Computed values

With r2SCAN on HSE06 geometries, we obtain for a defect pair of substitutional C on the O site and substitutional Y on the Hf site in ZrHfO₄ [No. 7] (polar orthorhombic phase, Hf and Zr in alternate (001) planes, charge 0, spin 1/2, on the O site with 2 Hf and 2 Zr at a mean 2.19 Å, about C1 symmetry, nucleus: Zr with 7 O at 1.99 to 2.28 Å, 4.54 Å from the atom with the most spin) (remark: this charge is never the stable one; the isotropic part lacks core polarization; in a test radical the isotropic part was over 25% off the all-electron value) an axial hyperfine parameter b of ⁹¹Zr (defined by A∥ = a + 2b) of -0.99 MHz.
With rev-vdW-DF2//r2SCAN+rVV10, we obtain for the reaction O-H* + As(NMe2)3 → O-As(NMe2)2* + HNMe2 (first ligand exchange) on hydroxylated α-Al₂O₃(0001) surface bearing 15.3 bridging OH per nm² (periodic cell with a 1.37 nm² cross section) (remark: not checked against measurements) an energy change on reactant adsorption (adsorbed minus separated) of -0.65 eV, a ΔE from infinitely separated reactants to infinitely separated products of -0.37 eV, an E(separated products) − E(separated reactants) at the best site found of -0.52 eV and an energy of the adsorbed products relative to the separated reactants, prior to desorption of 0.37 eV.
With ωB97M-V/C-PCM//B3LYP-D4, we obtain for the aqueous cleavage of the In-N bond of In(OH)2(H2O)-NH2 (a cluster model of InN) by HBr (3 further explicit waters, etchant at 1 mol/L, its parts already together, a path on which the metal first binds the new group) (remark: this method missed its lab check; includes the metal's uptake of water; the metal may hold too few waters) a ΔG_RC relative to isolated reactants (T = 25 °C) of -84.4 kJ/mol, a ΔG(separated reactants → intermediate) at 25 °C, with the bond still intact and a new ligand other than water on the metal of -101.5 kJ/mol and a Gibbs free energy of the product complex relative to the separated reactants at 25 °C of -81.8 kJ/mol.
With RPBE//rev-vdW-DF2, we obtain for dissociation of adsorbed AlHF₂ into AlF₂* and H* on Al-terminated Ni₂Al₃(101̄1) an activation barrier relative to the adsorbed reactant of 0.37 eV and an E_TS − E(gas-phase reactant) of -1.45 eV.
With r²SCAN, we obtain for aluminum replacing germanium at the Shockley partial of 90° character in Ge [No. 227] (Burgers vector 1/6⟨112⟩, line along ⟨110⟩, glide plane (111), core structure: glide set, with the single-period reconstruction, one defect per 16.1 Å of line) a distance between Al and its closest neighboring atom at the core, charge -1 of 2.47 Å, a net atomic charge of Al at the dislocation core from Löwdin population analysis, charge state -1 of 0.15 e, a distance of the lowest-energy site from the dislocation core centre, charge state -1 of 3.5 Å and an excess Voronoi volume of its most stable site in the clean dislocation core, for charge state -1 of 7.0 %.
Calculations on C on O's site next to Ti on Hf's site in monoclinic HfO2 [P21/c] (charge -1, spin 1/2, on the O site with 4 Hf at a mean 2.20 Å, about C1 symmetry, nucleus: Hf with 6 O at 2.03 to 2.28 Å and 1 C at 2.25 Å, 2.25 Å from the atom with the most spin) with HSE (remark: hardly checked against measurements for such a metal; this charge is never the stable one; the isotropic part lacks core polarization) yield a ¹⁷⁷Hf A-tensor eigenvalue of smallest magnitude of 24.6 MHz, a hafnium-177 hyperfine interaction tensor eigenvalue with the middle absolute value of 26.6 MHz and a largest-magnitude principal value of the ¹⁷⁷Hf hyperfine tensor of 38.9 MHz.
With ωB97M-V/SMD//B3LYP-D4, we obtain for hydrolytic Si–O bond cleavage in the aluminum silicate cluster Si(OH)₃-OAl(OH)₂(H₂O) with aqueous H₃O⁺ as the acid (explicit solvation by 3 further H2O, 1 mol dm⁻³ etchant, by an associative mechanism) (remark: this method missed its lab check; the change with temperature is unreliable; the metal has fewer neighbors than in many solids, so may react far more easily than its film; the metal may hold too few waters; forms with a further bridge, which can be much lower, were left out) a ΔG‡(80 °C, largest rise from reactants or any earlier minimum) of 73.6 kJ/mol, a log10 of the Eyring rate constant per bond (s⁻¹) at 80 °C and 1 M etchant of 2.0, a ΔG‡(160 °C, largest rise from reactants or any earlier minimum) of 76.8 kJ/mol and a log10 of the Eyring rate constant per bond (s⁻¹) at 160 °C and 1 M etchant of 3.7.
Calculations on Zn-doped AlP (F-43m, 6.25% of Al sites substituted, 1.5×10²¹ cm⁻³) (neutral dopants arranged periodically, fixed undoped r2SCAN cell, without spin-orbit interaction) with LAK on r2SCAN geometries (remark: the same calculation in HSE06 missed its lab check) yield an optical effective mass of the undoped host at the same hole concentration in the rigid-band approximation of 0.692 mₑ and a bare plasma energy for the same number of holes in the rigid bands of the undoped host of 1.74 eV.
With GGA-PBEsol, we obtain for a single Au_ad on W(110) + 0.5 ML O (2×1 adlayer in 3-fold hollows) (adsorbed without reacting with the surface) (remark: the same calculation in r2SCAN+rVV10 missed its lab check) an E_bind vs. free atom (> 0 if bound) of 3.39 eV.
Calculations on a defect pair of substitutional Y on the La site and a H interstitial defect in hexagonal La₂O₃ [No. 164] (charge 0, spin 1/2, about Cs symmetry, nucleus: Y with 7 O at 2.24 to 2.74 Å, part of the defect, 4.8 Å from the atom with the most spin) with HSE (remark: this charge is never the stable one) yield a ∫(ρ↑ − ρ↓) dV over the atom's Voronoi cell of 0.002 electrons, a s-projected spin magnetization within the atom's PAW sphere of 0.001 electrons, a PAW-sphere p spin population of the atom of 0.002 electrons and a d-projected spin magnetization within the atom's PAW sphere of 0.002 electrons.
With HISS, we obtain for a defect pair of substitutional F on the O site and an In monovacancy in bixbyite In₂O₃ [No. 206] (In sublattice position coordinated by 6 O atoms, mean separation 2.19 Å, total spin magnetization 1 μB (charge state +1), 0 μB (charge state 0)) (remark: one charge is never the lowest (negative U); such barriers missed their lab check, and real ones can be far lower) a classical activation energy for electron capture at charge +1, from the CC diagram of 0.03 eV and a ΔE_b for e⁻ capture (Marcus), initial charge state +1 of 0.03 eV.
Calculations on a trivalent germanium center back-bonded to three silicon atoms near the SiO₂/Si₀.₇₅Ge₀.₂₅(001) interface (relaxed Si₀.₇₅Ge₀.₂₅) (0.5 Å into the Si0.75Ge0.25 from interface 2, total charge 0, reaction: Ge• + HCl → Ge-Cl + H) with RPBE (remark: one path at one site in one model; not checked against measurements) yield a reaction energy referenced to isolated reactants, with the products fully separated of 1.76 eV.
With HSE06 at r2SCAN's lattice, we obtain for a defect pair of substitutional Ge on the Zr site and a native O interstitial in monoclinic ZrO₂ (charge +2, at a 3-fold site of O, C1 symmetry, local vibrational mode: the 2nd highest of 2, mainly a stretch of O-O) (remark: its lab check passed, but had no case like this; may lie within the host's longitudinal optical band) an ω_harm of 932 cm-1.
With HSE06 on r2SCAN geometries, we obtain for an O atom (bonded to 1 In, 1 Ga and 2 Zn; 3.78 Å from the defect) at interstitial H (charge -1; as a hydroxyl; nearest metals Zn at 2.4 Å, Ga at 2.5 Å, Ga at 2.5 Å, Ga at 2.6 Å and Zn at 3.3 Å) in amorphous In-Ga-Zn-O (In:Ga:Zn = 2:1:3) (remark: such values missed their lab check; a learned potential made the glass; metals trap two of the electrons, and in HSE06 such forms are almost never as stable as charge +1; includes a lasting rearrangement of the glass; the sign means little, as η is near 1) an electric quadrupole coupling constant C_Q of the O-17 nucleus of -2.34 MHz.
With harmonic transition-state theory on RPBE//rev-vdW-DF2, we obtain for the reaction Al(C2H5)3* → Al(C2H5)2* + C2H5* on Al-terminated Al3Ti(110) precovered with 17.1 Al per nm² (1.4 nm² cell) (remark: the surface itself rearranges; may be too fast, as any rise to the separated fragments isn't counted; the reactant is unbound in this method, so this means little) a 200 °C forward rate constant, log10(k/s⁻¹) of 11.3, a 300 °C forward rate constant, log10(k/s⁻¹) of 11.5 and a 400 °C forward rate constant, log10(k/s⁻¹) of 11.7.
With r²SCAN, we obtain for a near-interface V_O–H defect in the m-HfO₂(001)/a-SiO₂ stack (d = 2.5 Å from interface 1 into m-HfO₂) (remark: one site in one model; the passivant doesn't stay bonded at the defect; a nearby site is lower; a lower state of another sort isn't counted; its depth differs with its charge; the same calculation in HSE06 missed its lab check) a (+3/+1) charge transition level above the VBM of monoclinic HfO₂ of 1.88 eV.
Calculations on a defect pair of substitutional B on the Si site and substitutional Cl on the C site in 4H-SiC (4H polytype, charge 0, on the C site with 4 Si at 1.88 to 1.90 Å and the Si site with 4 C at 1.88 to 1.89 Å, atom: Cl with 3 Si at 2.19 to 2.62 Å and 1 B at 2.37 Å, part of the defect) with r2SCAN ΔSCF (remark: such values missed their lab check, which had only other elements) yield a Cl 2p binding energy minus that of chlorine substituting for carbon in charge state +3 of -2.08 eV, an initial-state component of the Cl 2p XPS chemical shift, referenced to chlorine substituting for carbon in the +3 charge state of -2.19 eV and a final-state component of the Cl 2p CLS (vs. Cl_C with q = +3) of 0.11 eV.
Calculations on a layer of atomic N on the stepped Ru(10-15) surface (9.9 N atoms/nm²) with r2SCAN+rVV10 on rescaled rev-vdW-DF2 geometries (remark: the same calculation in rev-vdW-DF2 missed its lab check on pure metals; metastable, as a structure with two adatoms bonded lies lower) yield an E_ads per N atom vs. gas-phase NH₃ − (3/2) H₂, negative when exothermic of 0.37 eV.
Calculations on the band of the bend of CH bonded to two C and Ru (mixed with the C-C stretch of CH bonded to two C and Ru; the 4th highest in wavenumber of 6 such; 6 modes per cell) at the reacting site after the step Ru(EtCp)2 → C14H17Ru* + H* (Ru(EtCp)2 dissociates at a C-H bond of an ethyl's CH3) on Ir(111), with a quarter layer of O in fcc hollows (2×2) (1.0 nm² cell) with rev-vdW-DF2 (remark: not checked against measurements; the product may have lower forms) yield an infrared intensity per cell for polarization perpendicular to the surface of 3.1 km/mol.
Calculations on one triplet O2 molecule in a-Y₂Si₂O₇ (at one cell's bottleneck, in a ring of 2 Y, 4 Si and 6 O atoms, centred 1.34 Å from the nearest atom of the undisturbed glass, closest contact O to O 2.39 Å, at the transition state) with r2SCAN+rVV10 (remark: a learned potential made the glass; bonds of the glass change; the search can miss sites where the gas takes an electron or reacts; a lower path may be missing) yield a largest harmonic wavenumber of the guest species with the host immobilized of 1530 cm-1, an ω_harm of the guest (2nd highest mode, fixed host) of 320 cm-1, a 3rd highest harmonic normal-mode frequency of the gas species with the glass network fixed of 280 cm-1, a 4th highest harmonic eigenfrequency of the guest with the glass immobilised of 220 cm-1 and a 5th highest harmonic eigenfrequency of the guest with the glass immobilised of 140 cm-1.
With r²SCAN, we obtain for an O atom (bonded to 2 In and 1 Ga; 3.50 Å from the defect) at an O vacancy (charge +2; the missing O was bonded to 1 In and 2 Ga; nearest metals In at 2.3 Å, Ga at 2.3 Å, Ga at 2.4 Å, In at 2.9 Å and In at 3.4 Å) in amorphous In-Ga-Zn-O (In:Ga:Zn = 3:2:1) (remark: such values missed their lab check; a learned potential made the glass; includes a lasting rearrangement of the glass) an electric quadrupole coupling constant C_Q of the O-17 nucleus of 4.41 MHz and an asymmetry parameter η of the electric field gradient tensor of 0.52.
With transition-state theory with Eckart tunneling on r2SCAN-D4//ωB97X-D3(BJ), we obtain for the formation of SiH₃N(CH₂)(CH₃) and CHF₃ from SiH₃N(CH₃)₂ and CF₃ via gas-phase abstraction a log10 k_HPL at 100 °C (k in cm³/molecule/s) of -13.6, a log10 k_HPL at 200 °C (k in cm³/molecule/s) of -13.7, a log10 k_HPL at 300 °C (k in cm³/molecule/s) of -13.7 and a log10 k_HPL at 400 °C (k in cm³/molecule/s) of -13.7.
With r2SCAN-D4/SMD//B3LYP-D4, we obtain for the HCl-mediated splitting of the Sn–O bond in the SnF₃-OSi(OH)₃ cluster model of tin silicate in aqueous media (1 M pre-complexed etchant, +3 explicit H2O, new metal-ligand bond forms first) (remark: this method missed its lab check; includes the metal's uptake of water; the metal may hold too few waters; forms with a further bridge, which can be much lower, were left out) a Gibbs free energy of the product complex relative to the separated reactants at 25 °C of -137.2 kJ/mol.
With HSE, we obtain for As vacancy close to the In₀.₅Ga₀.₅As(110)/Al₂O₃ interface (5.0 Å deep in In₀.₅Ga₀.₅As, measured from interface 1 (upper (110) face of In₀.₅Ga₀.₅As against Al₂O₃), 2 Ga + 2 In neighbours) (remark: one site in one model; one charge is only metastable; includes a wider rearrangement of the stack; not converged with the cell's size; this method missed its lab check; includes rebonding) a defect level above the In₀.₅Ga₀.₅As VBM for a change of charge from -2 to -3 with atoms frozen in the initial-state geometry of 1.16 eV, an E(q = -3, geometry of q = -2) − E(q = -3, relaxed geometry) of 0.28 eV and a configuration-coordinate difference ΔQ between the -2 and -3 charge states of 7.0 amu^½ Å.